Calculated properties

Compound	Space group	System	Functional	Remark	Result
H$_{3}$PO$_{4}$-induced Ti–O bond scission in Ti(OSiH$_{3}$)$_{2}$(OH)-OSiH$_{3}$ (a cluster representing titanium silicate) in water	-	3 additional explicit waters, etchant concentration 1 mol/L, via initial coordination of the entering group to the metal	ωB97M-V/C-PCM//B3LYP-D4	this method missed its lab check; the change with temperature is unreliable; rough, as its top isn't a saddle; the metal has fewer neighbors than in many solids, so may react far more easily than its film; the metal may hold too few waters; ωB97M-V's barriers on metals are below measured ones; forms with a further bridge, which can be much lower, were left out	log10 of the Eyring rate per bond in s⁻¹ (80 °C, 1 mol/L of etchant) 4.2; log10 of the Eyring rate per bond in s⁻¹ (160 °C, 1 mol/L of etchant) 5.7
ZrN	Fm$\bar{3}$m	$\mathrm{S_{i}}$, host N forced off its site and replaced there by S, exposed to 1 bar H$_{2}$S + 1 bar H$_{2}$, compound formation suppressed	DFT-r2SCAN	not checked against measurements; the lowest interstitial has a host atom off its site, which may take a high barrier to reach; in the undisturbed crystal it would dissolve less, bind to vacancies much more strongly and perhaps move faster; the small cell strains the interstitial, raising its energy	log10 of the solubility in S atoms per host atom (100 °C) -72.3; log10 of the solubility in S atoms per host atom (400 °C) -40.9; log10 of the solubility in S atoms per host atom (800 °C) -26.2